Compound  System  Method  Remark  Core-level Cu 2p3/2 binding energy (from the Fermi level, calibrated to one measured line) [eV]  Core-level Cu 2p3/2 binding-energy shift (relative to the substrate's own line) [eV]
clean Cu(100)  surface Cu atom (bonded to 8 Cu, and to 2 C of the adsorbate; 0.1 Å above the adsorbate-free surface's top heavy atom; one of 2 alike) beside reacted MgCp2 (split into C5H5Mg (on Cu) and C5H5 (on Cu)), coverage 0.99 × 10¹⁴ cm⁻²  PBEsol ΔSCF on r2SCAN+rVV10 geometries  its lab check passed, but had no case like this; other products may be lower  932.65  -0.16